DFT results

| compound | case | theory | remark | result |
|---|---|---|---|---|
| S on As's site with added H near the interface of Al2O3 on As-terminated In0.5Ga0.5As(001) | top interface Al2O3/In0.5Ga0.5As(001) with As termination, no. 1, 4.0 Å on the In0.5Ga0.5As side | HSE | one site in one model; this method missed its lab check | 69Ga isotropic hyperfine interaction at the main spin-bearing atom, charge state +1 3757.2 MHz |
| reaction AlH(iPr-amd)* → AlH* + iPr-amd* on Co(0001) | iPr-amd: N,N'-diisopropylacetamidinate | harmonic transition-state theory on optB88-vdW//rev-vdW-DF2 | the same calculation in rev-vdW-DF2 missed its lab check on barriers | log10(k_f/s⁻¹) at 200 °C 6.9; log10(k_f/s⁻¹) at 300 °C 8.0; log10(k_f/s⁻¹) at 400 °C 8.7 |
| β-phase Ga2O3(010) surface after hydroxylation, with areal densities of 5.8 nm⁻² for terminal OH and 5.8 nm⁻² for bridging OH | reaction O-Sn(NMe2)3* + H2O → O-Sn(NMe2)2(OH)* + HNMe2 (co-reactant's ligand exchange; following O-H* + Sn(NMe2)4 → O-Sn(NMe2)3* + HNMe2; the grafted Sn is bonded to one O and one OH of the surface), 1.37 nm² slab cell | ωB97M-V//r2SCAN+rVV10 | r2SCAN+rVV10 missed its lab check on barriers; a higher saddle may lie on the way; the reference surface relaxed to a lower form; the saddle may be that of another motion | activation barrier relative to the adsorbed state 1.40 eV; apparent activation energy (TS relative to the separated reactants) 0.58 eV; reverse reaction barrier relative to the adsorbed product state 0.58 eV |
| pristine (0001) facet of alpha-Al2O3 | band of the symmetric C-H stretch of CH3 bonded to Si (2 modes per cell) at the reacting site after the step SiMe2(NMe2)2 → SiMe2(NMe2)* + NMe2*, lateral cell size 1.4 nm² | rev-vdW-DF2 | not checked against measurements; other bonds also changed, which the equation doesn't show; the product may have lower forms | integrated IR absorption intensity per cell, polarised along the surface normal 12 km/mol |